Simulation summary

[GGA-PBEsol] GeMg2O6Sn (R3, #146): ΔEf = -2.2 eV atom⁻¹
[rev-vdW-DF2+SOC] CoInRuSc (F-43m, #216): DOS within ~0.2 eV of EF = 1.176 states/eV per atom